First-principles data

## CoTa4S8 in No. 194
r²SCAN results
magnitude of ms(Co) with SOC: 2.03 μB

## Ba4InIrO8 in Cmmm
r²SCAN results
electric field gradient (EFG) Vzz at indium nuclei: -17.3 ×10²¹ V/m²
EFG asymmetry parameter η at the In site: 0.03
magnitude of e²qQ/h at the In site: 322 MHz
highest nuclear quadrupole resonance frequency of indium: 53.7 MHz

## strontium thioaluminate in No. 70
HSE06 results
calculated band gap Eg: 4.8 eV

## Fe4Ni15Zn in No. 123
r²SCAN results
enthalpy of formation: -0.1 eV atom⁻¹

## La2MgRh4Ga3 in No. 115
r²SCAN results
remark: metallic, and in good metals electrons carry most of the heat
bulk/shear modulus ratio: 4.07
longitudinal sound velocity: 4.36 km/s
transverse wave speed cT: 1.88 km/s
average sound velocity: 2.12 km/s
Debye temperature TD: 236 K
lower limit of lattice thermal conductivity: 0.63 W/m-K

## Ag2SiAs2 in No. 122
r²SCAN + spin-orbit coupling results
energy separation of the spin-split valence bands: 0.00 meV
linear spin-splitting coefficient for holes: 0.20 eV Å
CB spin splitting: 1 meV

## SrMg10Zn2 in Fmmm
r²SCAN results
atomic volume: 23 Å^3/atom

## BiRhTe in P213
HSE06 results
calculated band gap Eg: 0.4 eV

## FrAm(SeO4)2 in No. 2
HSE06 results
calculated band gap Eg: 3.4 eV

## MnNiAs4 in P2/m
r²SCAN results
As 4p orbital occupancy per atom: 3.5
occupied As 4p band center relative to the Fermi level: -3.55 eV

## Zr2CoSi2 in No. 12
r²SCAN results
density of states at the Fermi energy: 0.37 per eV per atom

## K2ReBr2Cl4 in No. 12
r²SCAN+rVV10 results
magnitude of ms(Re) with SOC: 1.78 μB

## NaNp2Cl8 in No. 12, 237Np Mössbauer effect
r²SCAN results
Np isomer shift relative to NpAl2: 13 mm/s

## Y2InSi in No. 11
r²SCAN results
mean Y Bader volume: 17.9 Å^3
mean In Bader volume: 33.4 Å^3
mean Si Bader volume: 31.1 Å^3

## Ni2TaAl in No. 194
r²SCAN results
ωp: 2.54 eV
r.m.s. Fermi speed: 2.70 ×10⁵ m/s
bulk resistivity × electron mean free path: 23.7 ×10⁻¹⁶ Ω m²
lowest plasma frequency ωp: 2.20 eV
maximum plasma frequency: 2.70 eV
ρλ along the most favorable axis: 21.9 ×10⁻¹⁶ Ω m²

## K2CeAlSi4O12 in No. 15
HSE06 results
calculated band gap Eg: 3.6 eV

## Ni15AlSi4 in No. 123
r²SCAN results
Bader partial charge averaged over Ni sites: -0.26 e
Bader partial charge averaged over Al sites: 2.06 e
Bader partial charge averaged over Si sites: 0.46 e

## Hf2NiP2 in No. 194
r²SCAN results
enthalpy of formation: -1.3 eV atom⁻¹

## YCoS3 in No. 62
r²SCAN shifted to the HSE06 gap results
RI (long-wavelength limit): 3.67
high-frequency relative permittivity: 13.5
n at 589 nm: 3.71
Δn(λ → ∞): 0.609
optical birefringence at 589 nm: 0.189
absorption threshold for vertical transitions at α = 1 μm⁻¹: 1.15 eV

## TiZnInGa in No. 47
r²SCAN results
unscreened Drude plasma energy: 4.90 eV
smallest principal value of unscreened ħω_p: 4.64 eV
lowest volume plasmon energy Ep: 13.98 eV
solar absorptivity of the opaque material: 47 %
visible transmittance T_vis at a film thickness of 10 nm: 17 %
width of the energy range where the principal components of Re ε differ in sign: 0.00 eV

## Ag2HgSiTe3Se in Cm
r²SCAN+rVV10 results
bulk/shear modulus ratio: 3.37
longitudinal sound velocity: 2.89 km/s
transverse wave speed cT: 1.33 km/s
average sound velocity: 1.50 km/s
Debye temperature TD: 145 K
lower limit of lattice thermal conductivity: 0.32 W/m-K

## (BrF4)(AsF6) in No. 2
r²SCAN+rVV10 results
Bader partial charge averaged over As sites: 3.25 e
Bader partial charge averaged over Br sites: 2.61 e
Bader partial charge averaged over F sites: -0.59 e

## Mn3Fe2Ge3O12 in No. 230
r²SCAN+U shifted to the HSE06 gap results
absorption threshold for vertical transitions at α = 10 μm⁻¹: 3.53 eV
direct optical absorption coefficient α at λ = 589 nm: 0.00 per μm
theoretical maximum power conversion efficiency of a 0.5 μm thick solar cell from direct absorption: 1.8 %

## C15H15FN2O3 in No. 2
r²SCAN+rVV10 results
ΔE(VB1–VB2): 0.01 eV